When CS2 (P42/mnm) (at 0.5 GPa) is calculated with r2SCAN+rVV10, the calculated band gap is 2.9 eV.

When ZrGe2O6 (P-31m, no. 162) is calculated with r²SCAN, the calculated band gap is 4.1 eV.

We ran DFT-LDA on tetragonal SrCuO2 (at 2 GPa) and found that its calculated band gap is 0.0 eV. Experimentally, SrCuO2 (phase not stated) at ambient pressure has an optical gap of 1.8 eV (charge-transfer gap).

We ran HSE on U2Fe3Si (P6_3/mmc, no. 194) and found that its calculated band gap is 0.0 eV.

We ran evGW0@r2SCAN on Pb4CdS3Se2 (I4/mmm, no. 139) (+1.2% uniaxial strain along [001]) and found that its calculated band gap is 1.0 eV.

We ran HSE12s+SOC on CH4N2Te (P2_12_12, no. 18) and found that its calculated band gap is 2.7 eV.

When Ir5Al (P4/mmm) (on the lattice of Au5Al) is calculated with DFT-LDA, the calculated band gap is 0.0 eV.

When Sn4SSe6Te (P3m1, no. 156) (+3% uniaxial strain along [11-20]) is calculated with HSE06+D3(BJ), the calculated band gap is 0.0 eV.

We ran HSE on Ti2Co5NiAl4 (I4/mmm, no. 139) and found that its calculated band gap is 0.0 eV.

We ran HSE on ZnCdSe4 (P2_1/c, no. 14) (+6.75% shear strain between [001] and [010]) and found that its calculated band gap is 1.5 eV.

When Rh4AgCu (Amm2, no. 38) (on the lattice of Co4AgCu) is calculated with HISS, the calculated band gap is 0.0 eV.

When K2BaMnV2O8 (P-3m1, no. 164) (-2% biaxial strain in the (11-20) plane) is calculated with HSE, the calculated band gap is 3.6 eV.

We ran HSE on Rb3KCu2Sb2 (Pm, no. 6) and found that its calculated band gap is 1.7 eV.

When LaAuO2 (Pnnm, no. 58) is calculated with HSE, the calculated band gap is 3.4 eV.

We ran r2SCAN0 on C5H13N3O3 (P-1) (+1% biaxial strain in the (001) plane) and found that its calculated band gap is 6.8 eV.

We ran HSE on Cd3Hg3SSe5 (Cm) and found that its calculated band gap is 0.7 eV.